Within HSE06+D3, a freestanding sheet of SiSSe (P21/c, no. 14) (N = 3 layers) is found to have a cleavage energy of 0.17 J/m2.